Calculated properties

According to r²SCAN, hexagonal Lu$_{5}$Si$_{3}$B (P6$_{3}$/mcm) has a main component V$_{zz}$ of the EFG tensor at Si of 3.32 ×10²¹ V/m², an asymmetry parameter of the electric field gradient at Si of 0.31, a main component V$_{zz}$ of the EFG tensor at B of 0.63 ×10²¹ V/m², an asymmetry parameter of the electric field gradient at B of 0.00, a magnitude of the B quadrupole coupling constant of 0.618 MHz and a highest NQR transition frequency for B of 0.309 MHz.
According to r²SCAN + spin-orbit coupling, Na4SeS (I41/amd) has an energy separation between the VBM and the split-off band of 0.22 eV, a valence-band spin splitting of 0.00 meV, a linear-in-k valence-band spin-splitting parameter of 0.00 eV Å, a conduction-band spin splitting Δ$_{c}$ of 0.00 meV and a conduction-band spin-splitting coefficient α of 0.00 eV Å.
At the r²SCAN+rVV10 level, monoclinic HfGa$_{2}$Cl$_{4}$F$_{2}$ (C2/m) shows a distance between the nearest hafnium and fluorine atoms of 1.99 angstrom, a distance between the nearest gallium and fluorine atoms of 2.27 angstrom and a distance between the nearest hafnium and chlorine atoms of 2.46 angstrom.
According to r²SCAN, Fe2PdPt9 (P4/mmm) has a net magnetization of 0.66 T and a spin polarisation at the Fermi level of -2 %.
According to r²SCAN, orthorhombic AuYSrSi$_{3}$ (Fmmm) has an Y 4d PDOS per atom integrated over occupied states of 2.1, an yttrium 4d band centre (filled states only, Fermi level at zero) of -2.40 eV, an Au 5d PDOS per atom integrated over occupied states of 9.6, a gold 5d band centre (filled states only, Fermi level at zero) of -5.94 eV, a Si 3p PDOS per atom integrated over occupied states of 3.3 and a silicon 3p band centre (filled states only, Fermi level at zero) of -3.52 eV.
According to r²SCAN, Ba2Ag3GaAl4 (P-4m2) has a Ba 5p PDOS per atom integrated over occupied states of 6.0, a barium 5p band centre (filled states only, Fermi level at zero) of -13.36 eV, an Ag 4d PDOS per atom integrated over occupied states of 9.8, a silver 4d band centre (filled states only, Fermi level at zero) of -5.30 eV, a Ga 4s PDOS per atom integrated over occupied states of 1.2 and a gallium 4s band centre (filled states only, Fermi level at zero) of -6.32 eV.
At the r²SCAN level, orthorhombic Nb$_{4}$CAs$_{2}$ (Pbam) shows a distance between the nearest niobium and carbon atoms of 2.15 angstrom and a distance between the nearest niobium and arsenic atoms of 2.62 angstrom.
According to r²SCAN + spin-orbit coupling, trigonal ThPbI$_{6}$ (P$\bar{3}$1c) has a valence-band spin splitting of 0.00 meV, a linear-in-k valence-band spin-splitting parameter of 0.00 eV Å, a conduction-band spin splitting Δ$_{c}$ of 0.00 meV and a conduction-band spin-splitting coefficient α of 0.00 eV Å.